Computed values

tetragonal Cu₂NiFe [I4̄m2], on the lattice of FePtCu2 / DFT (LDA) / atomic orbital magnetic moment (most magnetic element) 0.094 Bohr magnetons
orthorhombic Pd₂Co [Immm], +0.75% biaxial strain in the (001) plane / SevenNet-0 (machine-learned potential) / volume 14.3 Å³/atom
rhombohedral Mg₃Be₂Se₂Te₃ [R3m], -1% biaxial strain in the (0001) plane / DFT-HSE06 / calculated min. direct gap 2.192 eV / mh* (harmonic average over directions) 0.465 mₑ / E_strained − E_unstrained 1.309 meV per atom / average in-plane normal stress (+ tensile, − compressive) -0.914 GPa
triclinic Sn₂HgCdAg₄S₄Se₄ [P1] / DFT-HSE06 / calculated band gap 0.89 eV